{"formula": "tetragonal Sn2HgBi2 (100) surface", "sg": "#127", "case": "12.9 Å film", "xc": "MS0", "density of states within about 0.2 eV of the Fermi level [states/eV per atom]": 0.342}
{"formula": "trigonal PtAgBi2", "sg": "#164", "case": "Sb on the Bi site, 1 in 18", "xc": "DFT-r2SCAN", "density of states within about 0.4 eV of the Fermi level [states/eV per atom]": 0.355}
{"formula": "orthorhombic TbSeO3Cl (010) surface", "sg": "#62", "case": "3.5 Å film", "xc": "DFT-HSE06", "remark": "doubtful: it includes the strain energy of another functional's geometry", "surface energy [J/m²]": 0.4}
{"formula": "tetragonal PtPd5Ag4", "sg": "#123", "case": "Au on the Pd site (site 1 of 3), 1 in 20", "xc": "DFT-r2SCAN", "lattice constant a [Å]": 2.799, "lattice constant c [Å]": 20.25, "mean distance from the doped site to its 12 nearest neighbours [Å]": 2.843, "change in volume per atom [%]": 0.415}
{"formula": "CsTeSe3", "sg": "P21/c", "case": "(001) surface, 6.5 Å film", "xc": "DFT-r2SCAN", "theoretical smallest direct gap [eV]": 0.600}
{"formula": "Pt3Al", "sg": "I4/mcm", "case": "Ta substituting for Pt (site 1 of 2), 1 in 24", "xc": "DFT-HSE06", "density of states within about 0.4 eV of the Fermi level [states/eV per atom]": 0.343}
{"formula": "orthorhombic La2RuFeSi4 (010) surface", "sg": "#38", "case": "8.4 Å film", "xc": "DFT-HSE06", "density of states within about 0.2 eV of the Fermi level [states/eV per atom]": 0.281, "spin polarisation near the Fermi level [%]": 17.78, "largest spin moment on one atom [μB]": 2.600}
{"formula": "orthorhombic La3InGa", "sg": "#69", "xc": "DFT-HSE06", "theoretical band gap [eV]": 0.0}
{"formula": "monoclinic GaSi3C3N", "sg": "#6", "case": "neutral vacancy on the Ga sublattice, 32-atom cell, from the pure elements", "xc": "DFT-HSE06", "remark": "doubtful: it includes the strain energy of another functional's geometry", "defect formation energy [eV]": 6.4}
{"formula": "YPt2Pd3", "sg": "R-3m", "case": "(0001) surface, 21.1 Å film", "xc": "DFT-r2SCAN", "work function [eV]": 4.2}
{"formula": "trigonal Hf2ZrS4Se2", "sg": "#156", "xc": "r2SCAN+rVV10", "theoretical widest gap near the Fermi level [eV]": 0.857, "theoretical gap between filled and empty levels [eV]": 0.857}
{"formula": "Pd6AuZn2", "sg": "Fmmm", "case": "(010) surface, 10.9 Å film", "xc": "DFT-PBEsol", "surface energy [J/m²]": 1.8}
{"formula": "tetragonal Ti4IrCu", "sg": "#123", "xc": "r2SCAN+SOC", "volume [Å³ per atom]": 15}
{"formula": "triclinic PbBi3Fe3TiO12", "sg": "#1", "case": "neutral vacancy on the O sublattice (site 6 of 12), 40-atom cell", "xc": "Hartree-Fock", "remark": "not the ground state", "net spin moment of the cell [μB]": 28, "largest spin moment on one atom [μB]": 4.465}
{"formula": "tetragonal Ba2Zn4Ga3Si", "sg": "#115", "case": "neutral vacancy on the Ga sublattice (5-fold site), 30-atom cell, from the pure elements", "xc": "BEEF-vdW", "remark": "doubtful: it includes the strain energy of another functional's geometry", "defect formation energy [eV]": 1.5}
{"formula": "trigonal Mg2CdHgSe4 (11-20) surface", "sg": "#156", "case": "4.3 Å film", "xc": "HSEsol", "ionization potential [eV]": 6.6}